When substitutionally doped 2H-WS2 (P63/mmc, Br on S, site fraction 6.25%, N_Br = 2.3×10²¹ cm⁻³) (layered bulk crystal, periodic neutral dopants, pristine r2SCAN+rVV10 cell, no SOC) is calculated with r2SCAN on r2SCAN+rVV10 geometries (remark: not checked against measurements), the energy of the conduction valley at 0.25 of the way from K to H relative to the band edge (undoped host) is 0.168 eV and the change on doping in the energy of the conduction valley at 0.25 of the way from K to H relative to the band edge is 0.261 eV.